Calculated properties

amorphous SiO2 surface with 4.1 OH groups per nm² after chemisorption of Mo(CO)6 as Mo(CO)5* with elimination of CO, reaction Mo(CO)5* + H2 → Mo(CO)4(H2)* + CO, surface cell area 1.45 nm², p = 10 Pa
functional: transition-state theory on ωB97M-V//r2SCAN+rVV10
remark: not checked against measurements; a higher saddle may lie on the way; an unconfirmed saddle; from a constrained structure, not a true saddle; one patch of a glass that a learned potential made; the slab has a lower form
common logarithm of the net per-site reaction rate in s⁻¹ at 150 °C, competition from other reactions ignored: -8.1
common logarithm of the net per-site reaction rate in s⁻¹ at 250 °C, competition from other reactions ignored: -5.8
common logarithm of the net per-site reaction rate in s⁻¹ at 350 °C, competition from other reactions ignored: -4.3
common logarithm of the net per-site reaction rate in s⁻¹ at 450 °C, competition from other reactions ignored: -3.1

amorphous phase of In-Ga-Zn-O with 1:3:6 cation stoichiometry, Zn atom (neighbours O at 1.97, 2.03, 2.09 and 2.10 Å; H at 1.70 Å; nearest metal Zn at 2.95 Å; 1.7 Å from the defect) at interstitial H (charge 0; as H on metal; nearest metals Zn at 1.7 Å, In at 2.3 Å, Zn at 2.5 Å, Ga at 2.6 Å and Ga at 3.2 Å)
functional: HSE06 on r2SCAN geometries
remark: a learned potential made the glass; the structure isn't a minimum in HSE06; the isotropic part lacks core polarization; this form is never the stable one in HSE06
isotropic ⁶⁷Zn hyperfine coupling constant: -52.9 MHz
zinc-67 principal hyperfine parameter A of smallest magnitude: -36.7 MHz
intermediate-magnitude ⁶⁷Zn A-tensor principal component: -54.2 MHz
zinc-67 principal hyperfine parameter A of largest magnitude: -67.8 MHz

free pair of neutral magnesium and calcium atoms, lowest-energy electronic solution found
functional: scalar-relativistic r2SCAN
highest occupied molecular orbital energy at a separation of 0.4 Å: -4.86 eV
highest occupied molecular orbital energy at a separation of 0.45 Å: -4.49 eV
highest occupied molecular orbital energy at a separation of 0.5 Å: -3.55 eV
highest occupied molecular orbital energy at a separation of 0.6 Å: -4.51 eV
highest occupied molecular orbital energy at a separation of 0.7 Å: -4.26 eV
highest occupied molecular orbital energy at a separation of 0.8 Å: -3.78 eV

gaseous Re(O)H, name: hydridooxorhenium
functional: binary-encounter-Bethe (BEB) theory on Hartree-Fock orbitals with an ωB97M-V threshold
remark: not checked against measurements; Hartree-Fock's electronic state may differ from DFT's; a ground state's spin is unsure
total ionization cross section at an incident electron energy of 70 eV: 6.83 Å²
total ionization cross section at an incident electron energy of 100 eV: 6.71 Å²
total ionization cross section at an incident electron energy of 200 eV: 5.47 Å²
total ionization cross section at an incident electron energy of 500 eV: 3.30 Å²
total ionization cross section at an incident electron energy of 1000 eV: 2.03 Å²

one Re atom on free-standing pristine monolayer 1T-HfS2
functional: HSE06+rVV10 on r2SCAN+rVV10 geometries
remark: not checked against measurements
penetration barrier through the sheet from the landing site: 1.95 eV

gas-phase reaction BH3 + H2S → BH2(SH) + H2
functional: transition-state theory on ωB97M(2)//PBE0-D3(BJ)
remark: not checked against measurements; the barrier from the reactants' complex may be much higher
lg(k′/s⁻¹) at 200 °C and 100 Pa coreactant partial pressure, pseudo-first-order: 1.0
lg(k′/s⁻¹) at 300 °C and 100 Pa coreactant partial pressure, pseudo-first-order: 1.4
lg(k′/s⁻¹) at 400 °C and 100 Pa coreactant partial pressure, pseudo-first-order: 1.7

Si2N2O (Cmc21), Ti on Si's site, charge -1, spin 1/2, about C1 symmetry, nucleus: O with 1 Si at 1.59 Å and 1 Ti at 1.84 Å, 1.84 Å from the atom with the most spin
functional: r2SCAN on HSE06 geometries
remark: in a test radical the isotropic part was over 25% off the all-electron value
isotropic hyperfine parameter a for ¹⁷O: 5.23 MHz
¹⁷O dipolar hyperfine coupling T (A∥ = a_iso + 2T): 1.43 MHz

gas-phase electron-impact dissociative ionization e + SiF3I → SiF3⁺ + I + 2e
functional: CCSD(T)//ωB97X-D3(BJ)
remark: not checked against measurements
0 K thermochemical limit for the reaction: 12.44 eV

N occupying the oxygen site in underdense a-InGaZnO4 (ρ = 4.75 g cm⁻³), nearest neighbors of the original O atom: Ga (1.88 Å), Zn (2.01 Å), In (2.26 Å), In (2.45 Å)
functional: HSE06
remark: a learned potential made the glass; not checked against measurements, and a related check on crystals missed; a single hole may be bound too weakly; one site in one model
effective correlation energy U: -0.71 eV

gaseous Zn(NEtMe)⁺, triplet, cation of: (ethylmethylamido)zinc
functional: ωB97X-D3(BJ)
remark: the ion is at best metastable
Zn–N separation: 2.072 Å

O-precovered Ru(0001) (0.25 ML, hcp sites, 2×2), O atom (bonded to 3 Ru of the surface; one of 2 alike) of reacted O2 (split into 2 × O (on Ru)), adsorbed at a surface density of 0.99 × 10¹⁴ per cm²
functional: PBEsol ΔSCF on r2SCAN+rVV10 geometries
remark: other products may be lower
EB(O 1s) (EF = 0, calibrated to one experimental line): 530.25 eV

aluminum nitride, Y at the Al position, ground-state structure at each charge state q
functional: HSE06
remark: not checked against measurements
ΔEf (q = +1, EF = E_VBM) at a hydrostatic volume change ΔV/V0 = -1.5%: 246 meV
ΔEf (q = +1, EF = E_VBM) at a hydrostatic volume change ΔV/V0 = +1.5%: -239 meV
formation energy at -2% (001) biaxial strain relative to the unstrained crystal, charge state +1, Fermi level at the valence band maximum: 377 meV
strain-induced shift in formation energy for the lowest-energy defect orientation, uniaxial stress along [100], -1% strain, q = +1, EF = E_VBM: 54 meV
strain-induced shift in formation energy for the lowest-energy defect orientation, uniaxial stress along [100], +1% strain, q = +1, EF = E_VBM: -77 meV